Computed values

a-ZnSnO3, reaction Sn-O + NH3 → Sn-NH2 + H-O of one molecule with one Sn-O bond, prior to the molecule's approach, one 2.04 Å Sn–O bond taken as typical, attacked Sn bonded to 6 O, leaving O to 2 Sn and 1 Zn angled at 127°, 128° from the bond by r²SCAN+rVV10 (remark: a learned potential made the glass) → q_Bader(attacked Sn) 2.52 e, atoms-in-molecules (AIM) net charge of the leaving oxygen -1.26 e